Simulation summary

Task: estimate the rev-vdW-DF2 on r2SCAN+rVV10 geometries result for the reaction Hf-N + H2O → Hf-OH + H-N of one molecule with one Hf-N bond in a-Hf2Si2O5N2 (a 2.12 Å bond chosen as representative, with 3 O and 2 N on the attacked Hf and 1 Si and 2 Hf on the leaving N, whose other bonds make 99° and 135° with it) (remark: barely checked against measurements; a learned potential made the glass; probably about 0.2 eV too low, to judge by coupled cluster on molecules; the search is unsure in glasses with a metal; the attacked bond doesn't fully break).
Answer: ΔE‡ (relative to the separated gas molecule and glass) 0.82 eV and ΔE‡ relative to the molecule's lowest minimum beside the bond 0.42 eV

Task: estimate the r2SCAN+rVV10//rev-vdW-DF2 result for the reaction Al(C2H5)2(Cp)* → Al(C2H5)(Cp)* + C2H5* on Al-terminated θ-CuAl2(001) (remark: the same calculation in rev-vdW-DF2 missed its lab check).
Answer: ETS − EIS, with the adsorbed reactant as initial state 0.29 eV and transition-state level on the energy profile, with the gas-phase reactant as zero -1.05 eV

Q: What does r²SCAN give for Hf on Al's site in wurtzite AlN [P63mc] (charge +1, atom: N with 3 Al at 1.91 Å and 1 Hf at 2.05 Å, 2.0 Å from the defect)?
A: The ground-state partial charge on nitrogen from Bader analysis is -2.19 e and the defect-induced change in the Bader charge on nitrogen is 0.21 e.

Task: estimate the r2SCAN-D4/SMD//B3LYP-D4 with no outer waters and a literature proton hydration energy result for the aqueous acid–base equilibrium C6H19N4⁺ ⇌ H⁺ + C6H18N4 (ligand, in any protonation state: triethylenetetramine) (remark: the same calculation in ωB97M-V/SMD missed its lab check; the method's mean absolute error on like measurements is 3.4 log units).
Answer: acid dissociation constant (pKa) at 25 °C 11.6

Task: estimate the scalar-relativistic r2SCAN result for the isolated neutral Zn–Ge diatomic system (spin-polarized (unrestricted), lowest state found).
Answer: ⟨S²⟩ value at R = 0.25 Å 0.00, ⟨S²⟩ value at R = 0.3 Å 0.00, ⟨S²⟩ value at R = 0.35 Å 2.00, ⟨S²⟩ value at R = 0.4 Å 2.00, ⟨S²⟩ value at R = 0.45 Å 2.00 and ⟨S²⟩ value at R = 0.5 Å 0.00

Q: What does transition-state theory on HSE06-D3(BJ)//r2SCAN+rVV10 give for methoxo(methyl)bis(methylcyclopentadienyl)hafnium adsorbed on a full inhibitor layer of acetic acid (bound by AcOH + NH2* → C2H3O2* + NH3; 4.3 per nm²), less one molecule per cell, on amorphous Si3N4 with 4.3 NH2 and 4.3 NH per 100 Å² of surface (cell footprint 1.16 nm², gas pressure set to 10 Pa) (remark: not checked against measurements; one patch of a glass that a learned potential made; the slab has a lower form; with estimated vibrations)?
A: The base-10 logarithm of the equilibrium fractional coverage of the intact adsorbate at 250 °C, without reactions is -5.1.

Q: What does DD-r2SCAN give for As substituting for O in α-quartz SiO2 (spin-polarized, total moment 1 μB at charge state +2 and 0 μB at charge state +1, not the lowest-energy structure but a metastable one at charge state +2) (remark: the spin is unsure; a lower electronic state was found; a lower state was found)?
A: The ε(2+/+) − Ev is 2.68 eV and the Ec − ε(2+/+) is 7.90 eV.

Task: estimate the harmonic transition-state theory on r2SCAN+rVV10//rev-vdW-DF2 result for the elementary step AlBr3* + * → AlBr2* + Br* on W(110) (remark: the same calculation in rev-vdW-DF2 missed its lab check on barriers; a pose with a barely broken bond is lower).
Answer: log10 of the rate constant of the forward reaction in s⁻¹ at 200 °C 12.3, log10 of the rate constant of the forward reaction in s⁻¹ at 300 °C 12.3 and log10 of the rate constant of the forward reaction in s⁻¹ at 400 °C 12.3

Task: estimate the r2SCAN-D4//ωB97X-D3(BJ) result for the gas-phase dissociation Ge(OMe) → Ge + OCH3 (remark: not checked against measurements; an atom's spin-orbit lowering may be too small).
Answer: bond dissociation energy at 0 K 3.60 eV

Q: What does r2SCAN+rVV10 give for Mo (single atom) / free-standing pristine 1L 1T-PtSe2 (at the first-order saddle point of the penetration path) (remark: the spin state depends on the k-mesh)?
A: The m_Hirshfeld(Mo) is 3.75 Bohr magnetons and the net spin moment is 6 Bohr magnetons.

Task: estimate the transition-state theory on r2SCAN+rVV10 result for (1,3-cyclohexadiene)(p-cymene)ruthenium adsorbed on bare Ru(0001) surface (1.01 nm² of surface per supercell) (remark: crowded by its periodic images; the adsorbed molecule has a nearly broken bond).
Answer: molecular desorption activation energy from the local Arrhenius slope at 250 °C 3.45 eV, log10 of the pre-exponential factor for molecular desorption in s⁻¹ at 250 °C 19.3, log10 of the molecular desorption rate constant in s⁻¹ at 150 °C -21.8, log10 of the molecular desorption rate constant in s⁻¹ at 250 °C -13.9, log10 of the molecular desorption rate constant in s⁻¹ at 350 °C -8.6 and log10 of the molecular desorption rate constant in s⁻¹ at 450 °C -4.8

Task: estimate the r2SCAN on r2SCAN+rVV10 geometries result for an O atom (in C5MoO5; bonded to C; O-C 1.16 Å; one of 3 alike) of the adsorbed product of the step Mo(CO)6 → Mo(CO)5* + CO* on pristine Pt(111) (0.94 nm⁻² coverage) (remark: the program warned about the relaxation's electronic state; the product may have lower forms).
Answer: Bader effective charge of oxygen in the ground state -1.12 e, final-state Bader charge of O, including the core-hole charge -0.73 e, adsorbate Bader electron gain in the core-hole state (overstates charge transfer) 0.84 and peak-to-peak variation of the initial-state oxygen 1s shift among like atoms 0.19 eV